* NbSi₂ film grown by thermal ALD from sequential NbBr₅ and Si₃H₈ exposures, in that order, on Si-terminated NbSi₂(10-12), doses: 10 Pa for 2 s then 100 Pa for 10 s, with 5 s purges: a mean-field microkinetic model on r²SCAN+rVV10//rev-vdW-DF2 (worse than guessing on published processes) (remark: this model missed its lab check; some by-products' volatility is assumed; saturation is unsure, as dense layers rebuild the surface; etching; that may be false, as this functional puts deposition too far uphill; the amount may depend on the film's assumed reach) net Nb atom uptake per ALD cycle at 200 °C -1.4 atoms/nm², net Si atom uptake per ALD cycle at 200 °C -2.9 atoms/nm², net Nb atom uptake per ALD cycle at 300 °C -5.0 atoms/nm², net Si atom uptake per ALD cycle at 300 °C -10 atoms/nm², net Nb atom uptake per ALD cycle at 400 °C -5.0 atoms/nm², net Si atom uptake per ALD cycle at 400 °C -10 atoms/nm²